a layer of atomic O on the Al-terminated Al3Ti(110) surface, 5.7 O atoms/nm² / r2SCAN+rVV10 on rescaled rev-vdW-DF2 geometries (remark: the same calculation in rev-vdW-DF2 missed its lab check on pure metals; metastable, as a structure with another adatom moved lies lower) / mean adsorption energy per O atom (O taken from gaseous H2O minus H2, negative if exothermic): -1.93 eV
layer of atomic O on the Al/Ni-terminated NiAl(110) surface, 10.0 × 10¹⁴ O atoms/cm² / BEEF-vdW on rescaled rev-vdW-DF2 geometries (remark: the same calculation in rev-vdW-DF2 missed its lab check on pure metals) / mean adsorption energy per O atom (O taken from gaseous H2O minus H2, negative if exothermic): -1.00 eV
layer of atomic O on the Si-terminated C54-TiSi2(111) surface, axes a < b < c, 4.4 O atoms/nm² / r2SCAN+rVV10 on rescaled rev-vdW-DF2 geometries (remark: the same calculation in rev-vdW-DF2 missed its lab check on pure metals; the clean surface is partly reconstructed) / mean adsorption energy per O atom (O taken from gaseous H2O minus H2, negative if exothermic): -1.32 eV